Relaxed structures from a DFT study of F2 adsorbed on GaN(0001), with OH on three in four of the top Ga atoms and H2O on the rest

They can include metastable forms and reference structures, such as a clean host or a free molecule. Learned potentials proposed many of the starting structures, and made any amorphous part.

A slab (Ga48H24N48O12), relaxed in r2SCAN+rVV10 with the first 57 atoms held:
132
Lattice="11.0056 0 0 -5.5028 9.5311 0 0 0 29" pbc="T T F"
H 1.828 0.011 5
H -0.904 1.588 5.001
H 1.827 3.166 5.001
H 7.331 3.188 5
H 4.599 4.765 5.001
H 7.33 6.343 5
H 1.828 6.365 5.001
H -0.904 7.942 5.001
H 1.827 9.52 5.001
N 7.339 0.003 6.021
N 4.586 1.588 5.954
N 10.085 1.588 6.021
N 1.836 3.18 6.021
N 7.339 3.174 6.02
N -0.917 4.766 5.954
N 4.582 4.765 6.021
N -3.667 6.357 6.02
N 1.836 6.351 6.021
N -0.921 7.942 6.021
N 4.586 7.942 5.954
N -3.667 9.528 6.02
Ga 3.708 0.068 6.604
Ga 0.917 1.588 6.64
Ga 6.341 1.589 6.604
Ga 3.708 3.109 6.604
Ga -1.795 3.245 6.604
Ga 0.839 4.766 6.604
Ga 6.42 4.765 6.64
Ga -1.795 6.286 6.604
Ga 3.708 6.422 6.604
Ga 0.917 7.942 6.64
Ga 6.342 7.943 6.604
Ga 3.708 9.463 6.603
N 3.668 0 8.56
N 9.171 0 8.56
N 0.917 1.589 8.56
N 6.42 1.589 8.56
N -1.834 3.177 8.56
N 3.668 3.177 8.56
N 0.917 4.766 8.56
N 6.42 4.766 8.56
N -1.834 6.354 8.56
N 3.668 6.354 8.56
N -4.586 7.943 8.56
N 0.917 7.943 8.56
Ga 1.834 0 9.198
Ga 7.337 0 9.198
Ga -0.917 1.589 9.198
Ga 4.586 1.589 9.198
Ga 1.834 3.177 9.198
Ga 7.337 3.177 9.198
Ga -0.917 4.766 9.198
Ga 4.586 4.766 9.198
Ga -3.668 6.354 9.198
Ga 1.834 6.354 9.198
Ga -0.917 7.943 9.198
Ga 4.586 7.943 9.198
N 1.836 0.004 11.13
N -0.923 1.599 11.13
N 1.847 3.177 11.144
N 7.337 3.171 11.145
N -0.928 4.761 11.147
N 1.836 6.351 11.136
N -0.924 7.938 11.138
N 4.594 7.938 11.144
N 1.83 9.52 11.126
N 4.599 1.6 11.152
N 4.593 4.767 11.153
N 7.334 6.352 11.158
Ga 3.674 0.009 11.768
Ga 9.167 0.006 11.756
Ga 0.907 1.589 11.758
Ga 6.448 1.582 11.827
Ga 3.682 3.182 11.794
Ga 9.152 3.174 11.844
Ga 6.439 4.738 11.798
Ga 0.906 4.764 11.766
Ga -1.834 6.347 11.806
Ga 3.669 6.357 11.791
Ga 0.911 7.938 11.773
Ga -4.58 7.954 11.79
N 3.672 0.023 13.704
N 9.17 0.008 13.677
N 6.457 1.508 13.746
N 0.921 1.605 13.682
N 0.916 4.755 13.707
N 6.306 5.089 13.699
N 0.89 7.907 13.704
N 3.686 3.187 13.805
N 9.169 3.163 13.772
N -1.813 6.357 13.772
N 3.623 6.399 13.75
N -4.584 8.037 13.751
Ga 4.655 1.579 14.301
Ga 1.816 3.174 14.275
Ga 1.789 6.349 14.339
Ga -0.916 7.964 14.347
Ga 4.582 7.978 14.293
Ga 1.85 9.46 14.349
Ga 1.857 0.067 14.356
Ga -0.9 1.579 14.353
Ga -0.924 4.727 14.376
Ga 4.522 4.811 14.423
Ga -3.631 6.495 14.412
O 6.375 4.147 14.929
Ga 7.595 2.703 15.076
O 1.988 0.39 16.168
O 4.793 1.24 16.238
O 10.264 1.277 16.196
O 1.662 2.973 16.21
O -0.5 4.603 16.198
O 1.912 6.148 16.193
O -3.652 6.683 16.239
O -0.838 8.211 16.197
O 4.392 8.25 16.214
O 2.014 9.061 16.175
O 4.164 5.132 16.331
H 3.364 8.443 16.319
H 4.704 9.219 16.344
H 4.662 0.22 16.367
H 1.648 1.975 16.403
H 0.781 3.373 16.437
H 3.193 5.554 16.422
H 5.7 1.452 16.534
H 1.121 5.699 16.537
H 1.351 8.412 16.455
H 9.405 1.558 16.559
H -1.608 7.793 16.609
H -1.255 4.351 16.742
H 4.802 5.759 16.704
H 7.429 5.822 16.665
H -3.851 9.215 16.73
